Simulation summary

Within hybrid DFT (HSE06), filled beta-Mn-type Mo3Pt2N (r2SCAN structure) is found to have a ρ₀λ product (constant mean free path approximation) of 73.1 ×10⁻¹⁶ Ω m².
Ba2Pd (Pnma) (r2SCAN structure, axes b < a < c) was studied in hybrid DFT (HSE06), where its a-axis ρ₀λ figure of merit in the constant-mean-free-path approximation equals 28.1 ×10⁻¹⁶ Ω m², its ρ₀λ product along b (constant mean free path approximation) equals 32.9 ×10⁻¹⁶ Ω m², its product of bulk resistivity and electron mean free path for current along c, with constant mean free path equals 56.6 ×10⁻¹⁶ Ω m² and its constant-mean-free-path ρλ (harmonic mean over the three principal axes) equals 35.9 ×10⁻¹⁶ Ω m².
Within DFT (PBEsol), tetragonal ZrIn3 (I4/mmm) (r2SCAN structure) is found to have an a-axis ρ₀λ figure of merit in the constant-mean-free-path approximation of 18.0 ×10⁻¹⁶ Ω m², a product of bulk resistivity and electron mean free path for current along c, with constant mean free path of 39.3 ×10⁻¹⁶ Ω m² and a constant-mean-free-path ρλ (harmonic mean over the three principal axes) of 21.9 ×10⁻¹⁶ Ω m².
Within DFT (PBEsol), PtTe2 (P-3m1) (r2SCAN structure) (remark: without dispersion, so weakly bound layers or chains may lie too far apart) is found to have an a-axis ρ₀λ figure of merit in the constant-mean-free-path approximation of 21.2 ×10⁻¹⁶ Ω m², a product of bulk resistivity and electron mean free path for current along c, with constant mean free path of 20.4 ×10⁻¹⁶ Ω m² and a constant-mean-free-path ρλ (harmonic mean over the three principal axes) of 20.9 ×10⁻¹⁶ Ω m².
rock-salt TiN (Fm-3m) (r2SCAN structure) was studied in DFT (PBEsol), where its ρ₀λ product (constant mean free path approximation) equals 6.02 ×10⁻¹⁶ Ω m².
Within DFT (PBEsol), tetragonal YPd2O4 (I41/a) (r2SCAN structure) is found to have an a-axis ρ₀λ figure of merit in the constant-mean-free-path approximation of 15.9 ×10⁻¹⁶ Ω m², a product of bulk resistivity and electron mean free path for current along c, with constant mean free path of 276 ×10⁻¹⁶ Ω m² and a constant-mean-free-path ρλ (harmonic mean over the three principal axes) of 23.2 ×10⁻¹⁶ Ω m².
TiAl3-type TaPd3 (r2SCAN structure) was studied in DFT (r2SCAN), where its a-axis ρ₀λ figure of merit in the constant-mean-free-path approximation equals 13.8 ×10⁻¹⁶ Ω m², its product of bulk resistivity and electron mean free path for current along c, with constant mean free path equals 17.9 ×10⁻¹⁶ Ω m² and its constant-mean-free-path ρλ (harmonic mean over the three principal axes) equals 15.0 ×10⁻¹⁶ Ω m².
Within LAK, hexagonal LaPdHg (P-62m) (r2SCAN structure) is found to have an a-axis ρ₀λ figure of merit in the constant-mean-free-path approximation of 23.7 ×10⁻¹⁶ Ω m², a product of bulk resistivity and electron mean free path for current along c, with constant mean free path of 11.9 ×10⁻¹⁶ Ω m² and a constant-mean-free-path ρλ (harmonic mean over the three principal axes) of 17.8 ×10⁻¹⁶ Ω m².
Nb3Te (Pm-3n) (r2SCAN structure) was studied in DFT (r2SCAN), where its ρ₀λ product (constant mean free path approximation) equals 12.9 ×10⁻¹⁶ Ω m².
Within LAK, LuNi2B2C (I4/mmm) (r2SCAN structure) is found to have an a-axis ρ₀λ figure of merit in the constant-mean-free-path approximation of 9.76 ×10⁻¹⁶ Ω m², a product of bulk resistivity and electron mean free path for current along c, with constant mean free path of 9.73 ×10⁻¹⁶ Ω m² and a constant-mean-free-path ρλ (harmonic mean over the three principal axes) of 9.75 ×10⁻¹⁶ Ω m².
Within hybrid DFT (HSE06), Mg2Hg (Pnma) (r2SCAN structure, axes b < a < c) is found to have an a-axis ρ₀λ figure of merit in the constant-mean-free-path approximation of 12.6 ×10⁻¹⁶ Ω m², a ρ₀λ product along b (constant mean free path approximation) of 12.7 ×10⁻¹⁶ Ω m², a product of bulk resistivity and electron mean free path for current along c, with constant mean free path of 12.8 ×10⁻¹⁶ Ω m² and a constant-mean-free-path ρλ (harmonic mean over the three principal axes) of 12.7 ×10⁻¹⁶ Ω m².
Within hybrid DFT (HSE06), rammelsbergite (NiAs2) (Pnnm) (r2SCAN structure, axes c < a < b) is found to have an a-axis ρ₀λ figure of merit in the constant-mean-free-path approximation of 19.8 ×10⁻¹⁶ Ω m², a ρ₀λ product along b (constant mean free path approximation) of 19.1 ×10⁻¹⁶ Ω m², a product of bulk resistivity and electron mean free path for current along c, with constant mean free path of 15.5 ×10⁻¹⁶ Ω m² and a constant-mean-free-path ρλ (harmonic mean over the three principal axes) of 17.9 ×10⁻¹⁶ Ω m².
cubic LuPb3 (Pm-3m) (r2SCAN structure) was studied in DFT (PBEsol), where its ρ₀λ product (constant mean free path approximation) equals 10.0 ×10⁻¹⁶ Ω m².
Within DFT (PBEsol), tetragonal Be4B (P4/nmm) (r2SCAN structure) is found to have an a-axis ρ₀λ figure of merit in the constant-mean-free-path approximation of 11.5 ×10⁻¹⁶ Ω m², a product of bulk resistivity and electron mean free path for current along c, with constant mean free path of 25.3 ×10⁻¹⁶ Ω m² and a constant-mean-free-path ρλ (harmonic mean over the three principal axes) of 14.0 ×10⁻¹⁶ Ω m².
Within DFT (PBEsol), orthorhombic Lu3Cu3Ga8 (Immm) (r2SCAN structure, axes a < b < c) is found to have an a-axis ρ₀λ figure of merit in the constant-mean-free-path approximation of 22.4 ×10⁻¹⁶ Ω m², a ρ₀λ product along b (constant mean free path approximation) of 20.0 ×10⁻¹⁶ Ω m², a product of bulk resistivity and electron mean free path for current along c, with constant mean free path of 32.1 ×10⁻¹⁶ Ω m² and a constant-mean-free-path ρλ (harmonic mean over the three principal axes) of 23.8 ×10⁻¹⁶ Ω m².
ScAg2In (Fm-3m) (r2SCAN structure) was studied in LAK, where its ρ₀λ product (constant mean free path approximation) equals 16.7 ×10⁻¹⁶ Ω m².
tetragonal RhIn3 (P42/mnm) (r2SCAN structure) was studied in hybrid DFT (HSE06), where its a-axis ρ₀λ figure of merit in the constant-mean-free-path approximation equals 47.6 ×10⁻¹⁶ Ω m², its product of bulk resistivity and electron mean free path for current along c, with constant mean free path equals 34.5 ×10⁻¹⁶ Ω m² and its constant-mean-free-path ρλ (harmonic mean over the three principal axes) equals 42.2 ×10⁻¹⁶ Ω m².
Within LAK, orthorhombic Ca3Al2Ge2 (Immm) (r2SCAN structure, axes a < b < c) is found to have an a-axis ρ₀λ figure of merit in the constant-mean-free-path approximation of 23.6 ×10⁻¹⁶ Ω m², a ρ₀λ product along b (constant mean free path approximation) of 30.2 ×10⁻¹⁶ Ω m², a product of bulk resistivity and electron mean free path for current along c, with constant mean free path of 293 ×10⁻¹⁶ Ω m² and a constant-mean-free-path ρλ (harmonic mean over the three principal axes) of 38.1 ×10⁻¹⁶ Ω m².
Heusler ScNi2Ga (r2SCAN structure) was studied in LAK, where its ρ₀λ product (constant mean free path approximation) equals 8.78 ×10⁻¹⁶ Ω m².
Within hybrid DFT (HSE06), tetragonal Sr2Pb3 (P4/mbm) (r2SCAN structure) is found to have an a-axis ρ₀λ figure of merit in the constant-mean-free-path approximation of 21.1 ×10⁻¹⁶ Ω m², a product of bulk resistivity and electron mean free path for current along c, with constant mean free path of 22.9 ×10⁻¹⁶ Ω m² and a constant-mean-free-path ρλ (harmonic mean over the three principal axes) of 21.6 ×10⁻¹⁶ Ω m².
C14 HfAl2 (P63/mmc) (r2SCAN structure) was studied in hybrid DFT (HSE06), where its a-axis ρ₀λ figure of merit in the constant-mean-free-path approximation equals 42.0 ×10⁻¹⁶ Ω m², its product of bulk resistivity and electron mean free path for current along c, with constant mean free path equals 38.5 ×10⁻¹⁶ Ω m² and its constant-mean-free-path ρλ (harmonic mean over the three principal axes) equals 40.7 ×10⁻¹⁶ Ω m².
Within DFT (PBEsol), rhombohedral Mo6SbS8 (R-3) (r2SCAN structure) is found to have an a-axis ρ₀λ figure of merit in the constant-mean-free-path approximation of 65.8 ×10⁻¹⁶ Ω m², a product of bulk resistivity and electron mean free path for current along c, with constant mean free path of 26.1 ×10⁻¹⁶ Ω m² and a constant-mean-free-path ρλ (harmonic mean over the three principal axes) of 43.6 ×10⁻¹⁶ Ω m².
Within hybrid DFT (HSE06), orthorhombic NbOsTe4 (Pmn21) (r2SCAN structure, axes a < b < c) (remark: without dispersion, so weakly bound layers or chains may lie too far apart) is found to have an a-axis ρ₀λ figure of merit in the constant-mean-free-path approximation of 26.9 ×10⁻¹⁶ Ω m², a ρ₀λ product along b (constant mean free path approximation) of 103 ×10⁻¹⁶ Ω m², a product of bulk resistivity and electron mean free path for current along c, with constant mean free path of 204 ×10⁻¹⁶ Ω m² and a constant-mean-free-path ρλ (harmonic mean over the three principal axes) of 58.0 ×10⁻¹⁶ Ω m².
Ti2InC MAX phase was studied in LAK (remark: not checked against measurements), where its a-axis ρ₀λ figure of merit in the constant-mean-free-path approximation equals 14.3 ×10⁻¹⁶ Ω m², its product of bulk resistivity and electron mean free path for current along c, with constant mean free path equals 77.7 ×10⁻¹⁶ Ω m² and its directionally averaged resistivity–mean free path product, constant-λ approximation equals 19.6 ×10⁻¹⁶ Ω m².
orthorhombic Y4C5 (Pbam) (r2SCAN structure, axes c < a < b) was studied in DFT (PBEsol), where its a-axis ρ₀λ figure of merit in the constant-mean-free-path approximation equals 26.1 ×10⁻¹⁶ Ω m², its ρ₀λ product along b (constant mean free path approximation) equals 23.3 ×10⁻¹⁶ Ω m², its product of bulk resistivity and electron mean free path for current along c, with constant mean free path equals 16.4 ×10⁻¹⁶ Ω m² and its constant-mean-free-path ρλ (harmonic mean over the three principal axes) equals 21.1 ×10⁻¹⁶ Ω m².
Within hybrid DFT (HSE06), orthorhombic YIrGe2 (Immm) (r2SCAN structure, axes a < b < c) is found to have an a-axis ρ₀λ figure of merit in the constant-mean-free-path approximation of 13.4 ×10⁻¹⁶ Ω m², a ρ₀λ product along b (constant mean free path approximation) of 55.8 ×10⁻¹⁶ Ω m², a product of bulk resistivity and electron mean free path for current along c, with constant mean free path of 44.8 ×10⁻¹⁶ Ω m² and a constant-mean-free-path ρλ (harmonic mean over the three principal axes) of 26.1 ×10⁻¹⁶ Ω m².
Within DFT (PBEsol), L12 MgAg3 (Pm-3m) (r2SCAN structure) is found to have a ρ₀λ product (constant mean free path approximation) of 8.67 ×10⁻¹⁶ Ω m².
Within DFT (r2SCAN), tetragonal LaIrGe3 (I4mm) (r2SCAN structure) is found to have an a-axis ρ₀λ figure of merit in the constant-mean-free-path approximation of 25.1 ×10⁻¹⁶ Ω m², a product of bulk resistivity and electron mean free path for current along c, with constant mean free path of 17.4 ×10⁻¹⁶ Ω m² and a constant-mean-free-path ρλ (harmonic mean over the three principal axes) of 21.9 ×10⁻¹⁶ Ω m².
Within DFT (r2SCAN), orthorhombic BaPdAs2 (Cmcm) (r2SCAN structure, axes c < a < b) is found to have an a-axis ρ₀λ figure of merit in the constant-mean-free-path approximation of 20.4 ×10⁻¹⁶ Ω m², a ρ₀λ product along b (constant mean free path approximation) of 68.6 ×10⁻¹⁶ Ω m², a product of bulk resistivity and electron mean free path for current along c, with constant mean free path of 15.8 ×10⁻¹⁶ Ω m² and a constant-mean-free-path ρλ (harmonic mean over the three principal axes) of 23.6 ×10⁻¹⁶ Ω m².
tetragonal Hf2Al (I4/mcm) (r2SCAN structure) was studied in hybrid DFT (HSE06), where its a-axis ρ₀λ figure of merit in the constant-mean-free-path approximation equals 21.6 ×10⁻¹⁶ Ω m², its product of bulk resistivity and electron mean free path for current along c, with constant mean free path equals 8.49 ×10⁻¹⁶ Ω m² and its constant-mean-free-path ρλ (harmonic mean over the three principal axes) equals 14.3 ×10⁻¹⁶ Ω m².
Within hybrid DFT (HSE06), Cr3Si-type Mo3Pt (r2SCAN structure) (remark: the lattice has imaginary phonons at 295 K in one or more functionals) is found to have a ρ₀λ product (constant mean free path approximation) of 9.92 ×10⁻¹⁶ Ω m².
hexagonal CaZn5 (P6/mmm) (r2SCAN structure) was studied in DFT (r2SCAN), where its a-axis ρ₀λ figure of merit in the constant-mean-free-path approximation equals 12.5 ×10⁻¹⁶ Ω m², its product of bulk resistivity and electron mean free path for current along c, with constant mean free path equals 11.1 ×10⁻¹⁶ Ω m² and its constant-mean-free-path ρλ (harmonic mean over the three principal axes) equals 12.0 ×10⁻¹⁶ Ω m².